{"compound": "HfPt5Al", "space_group": "P4/mmm", "system": "neutral Al interstitial, 28-site supercell", "method": "DFT-r2SCAN", "density of states within about 0.4 eV of the Fermi level [states/eV per atom]": 0.130}
{"compound": "Co2Pd4Ni5", "space_group": "C2/m", "method": "MACE-MPA-0 (machine-learned potential)", "shear modulus (Hill average) [GPa]": 76.42, "Young's modulus (Hill average) [GPa]": 201.9, "Poisson's ratio (Hill average)": 0.321, "longitudinal speed of sound in a polycrystal [km/s]": 5.401, "transverse speed of sound in a polycrystal [km/s]": 2.772, "elastic Debye temperature [K]": 396.1}
{"compound": "Ba3FeO4", "space_group": "R-3c", "system": "Al at the Fe position, 1 in every 4 substituted", "method": "DFT-r2SCAN", "remark": "doubtful: the moment doesn't fit the electron count, so bands are partly filled on this k-mesh", "net spin moment of the cell [μB]": 11.22, "largest spin moment on one atom [μB]": 3.196}
{"compound": "Au6Cu5", "space_group": "Immm", "system": "(001) face, 5.9 Å thick layer", "method": "DFT-r2SCAN", "surface energy [J/m2]": 1.19}
{"compound": "Ge7Si2C3", "space_group": "Cm", "method": "DFT-r2SCAN", "lattice constant a [Å]": 11.92, "lattice constant b [Å]": 3.582, "lattice constant c [Å]": 10.23}
{"compound": "ordered In0.5Ga0.5P", "space_group": "Cm", "system": "(010) face, 6.0 Å thick layer", "method": "DFT-PBEsol", "electron affinity [eV]": 4.85}
{"compound": "NbVGe2Sb2", "space_group": "P4mm", "system": "neutral Nb vacancy defect, 24-site supercell", "method": "MS-B86bl", "density of states within about 0.4 eV of the Fermi level [states/eV per atom]": 0.371}
{"compound": "HfRuNiZn", "space_group": "Pmmm", "system": "Ti substituting for Hf, 12.5% Ti", "method": "HSE12", "density of states within about 0.4 eV of the Fermi level [states/eV per atom]": 0.149}